Crystal  Space group  Case  Method  Isomer shift against InSb (Sb) [mm/s]  Quadrupole coupling (Sb) [mm/s]
cubic V$_{6}$SnSb  Pm-3  121Sb Mössbauer spectrum  r²SCAN  3.47  0.00